First-principles data

| formula | space group | functional | volume per atom [Å^3/atom] |
|---|---|---|---|
| B4Se4Cl3F | Amm2 | HSE06+D3 | 25.5 |
| TiRuAl | P-62m | HSE | 14.9 |